We ran HSE12s on SnGe₅C₂ [#35] (at a pressure of 6 GPa) (remark: doubtful: the cell's symmetry or starting geometry may have kept it from a lower structure) and found that its electronic density of states near the Fermi level (within about 0.2 eV) is 0.170 states/eV per atom.
When LaYInAl [F-43m] (on the lattice of LaYInZn) is calculated with r²SCAN, the electronic density of states near the Fermi level (within about 0.2 eV) is 0.414 states/eV per atom and the average Fermi velocity is 5.307 10⁵ m/s.
We ran revTPSS on Hg₄SSe₂Te [#123] and found that its electronic density of states near the Fermi level (within about 0.2 eV) is 0.522 states/eV per atom.
When Pb₂Hf [#63] is calculated with PBEsol, the electronic density of states near the Fermi level (within about 0.2 eV) is 0.396 states/eV per atom, the arithmetic mean of the Voigt and Reuss shear moduli is 29.25 GPa, the Young's modulus E in the Hill approximation is 78.29 GPa, the polycrystalline Poisson's ratio ν (Hill average) is 0.339, the longitudinal sound velocity v_l (polycrystalline) is 2.987 km s⁻¹ and the transverse sound velocity v_t of the polycrystalline aggregate is 1.476 km s⁻¹.
We ran r²SCAN on RbF₂ [#139] (constrained to the CsF₂ lattice) and found that its electronic density of states near the Fermi level (within about 0.2 eV) is 1.335 states/eV per atom and its average Fermi velocity is 1.358 10⁵ m/s.
We ran HISS on MnCuYGe₂ [#119] and found that its electronic density of states near the Fermi level (within about 0.2 eV) is 0.303 states/eV per atom, its spin polarization near the Fermi level is -49.37 %, its arithmetic mean of the Voigt and Reuss shear moduli is 52.84 GPa, its Young's modulus E in the Hill approximation is 132.7 GPa, its C11 is 164.0 GPa and its C12 is 44.23 GPa.
When W₆B₃C [#38] is calculated with HSE12, the electronic density of states near the Fermi level (within about 0.2 eV) is 0.367 states/eV per atom.
When In₂Rh [#225] is calculated with HSE06 (remark: doubtful), the electronic density of states near the Fermi level (within about 0.2 eV) is 0.418 states/eV per atom.
We ran r²SCAN on CuAu₃ [#194] and found that its electronic density of states near the Fermi level (within about 0.2 eV) is 0.289 states/eV per atom.
When TiGe [P63/mmc] is calculated with MS2, the electronic density of states near the Fermi level (within about 0.2 eV) is 0.404 states/eV per atom and the average Fermi velocity is 3.894 10⁵ m/s.
We ran HISS on Sc3C2 [P-3m1] and found that its electronic density of states near the Fermi level (within about 0.2 eV) is 0.228 states/eV per atom.
We ran r2SCAN+SOC on LaRu3B2 [P6/mmm] and found that its electronic density of states near the Fermi level (within about 0.2 eV) is 0.647 states/eV per atom.
When AgGaTe2 [P3m1] (on the lattice of InGaTe2) is calculated with LDA, the electronic density of states near the Fermi level (within about 0.2 eV) is 0.752 states/eV per atom.
We ran HSE06 on TiV2Si2C5 [P3m1] (on the lattice of TiNb2Si2C5) and found that its electronic density of states near the Fermi level (within about 0.2 eV) is 0.302 states/eV per atom.
We ran PBEsol on La4Hg3Zn [P4/mmm] (at 8 GPa) and found that its electronic density of states near the Fermi level (within about 0.2 eV) is 0.902 states/eV per atom.
When Al₂Ru₃Si [#123] is calculated with HSE12, the electronic density of states near the Fermi level (within about 0.2 eV) is 0.285 states/eV per atom.
When TaTiC [Pmmn] (on the lattice of ZrTiC) is calculated with HSE06, the electronic density of states near the Fermi level (within about 0.2 eV) is 0.471 states/eV per atom.
We ran BEEF-vdW on MgZn [#166] and found that its electronic density of states near the Fermi level (within about 0.2 eV) is 0.426 states/eV per atom, its direction-averaged ω_p is 8.749 eV, its ω_p (basal plane) is 8.945 eV, its c-axis Drude plasma frequency is 8.342 eV, its ρ × λ (directional average) is 8.004 10⁻¹⁶ Ω m² and its basal-plane resistivity scaling figure of merit (ρ_0λ) is 7.745 10⁻¹⁶ Ω m².
When Co₂CaBP [#107] is calculated with MS-B86bl, the electronic density of states near the Fermi level (within about 0.2 eV) is 0.324 states/eV per atom.
When MnTiTe₄ [#164] is calculated with r²SCAN, the electronic density of states near the Fermi level (within about 0.2 eV) is 0.489 states/eV per atom, the spin polarization near the Fermi level is 52.89 % and the largest local magnetic moment (spin contribution) is 3.621 μ_B.
We ran r²SCAN on SnCuNa₂Cl₆ [#146] and found that its electronic density of states near the Fermi level (within about 0.2 eV) is 0.203 states/eV per atom.
When BiSn₂Sr [#123] is calculated with PBEsol, the electronic density of states near the Fermi level (within about 0.2 eV) is 0.573 states/eV per atom.
When ZnInMg₂Sr [#107] is calculated with SCAN, the electronic density of states near the Fermi level (within about 0.2 eV) is 0.588 states/eV per atom.
We ran vdW-DF3-opt1 on NbIrZn [P-6m2] and found that its electronic density of states near the Fermi level (within about 0.2 eV) is 0.672 states/eV per atom and its average Fermi velocity is 4.467 10⁵ m/s.
We ran HSE06 on lanthanum trialuminide [#59] and found that its electronic density of states near the Fermi level (within about 0.2 eV) is 0.284 states/eV per atom.
We ran LDA on tin triphosphide [#25] and found that its electronic density of states near the Fermi level (within about 0.2 eV) is 0.375 states/eV per atom.
When FeMn₃Hf₂ [#166] (-1% axial strain in the [0001] direction) is calculated with r²SCAN, the electronic density of states near the Fermi level (within about 0.2 eV) is 0.656 states/eV per atom, the spin polarization near the Fermi level is 40.80 % and the largest local magnetic moment (spin contribution) is 2.025 μ_B.
When Zn₃NbTi₂ [#123] is calculated with AM05, the electronic density of states near the Fermi level (within about 0.2 eV) is 0.931 states/eV per atom.
We ran r2SCAN+D3(BJ) on NiAs-type SnAu (-1.2% (0001) biaxial strain) and found that its electronic density of states near the Fermi level (within about 0.2 eV) is 0.316 states/eV per atom, its average Fermi velocity is 11.95 10⁵ m/s, its E(ε) − E(0) is 3.636 meV/atom and its mean biaxial stress (tension positive) is -2.183 GPa.
When GaCa₂Ge [#38] is calculated with HSE06, the electronic density of states near the Fermi level (within about 0.2 eV) is 0.211 states/eV per atom and the average Fermi velocity is 5.941 10⁵ m/s.
We ran optB88-vdW on Nb2Ni [Fmmm] and found that its electronic density of states near the Fermi level (within about 0.2 eV) is 0.810 states/eV per atom and its average Fermi velocity is 4.608 10⁵ m/s.
We ran WC on Ru₅Ta [#189] and found that its electronic density of states near the Fermi level (within about 0.2 eV) is 1.042 states/eV per atom.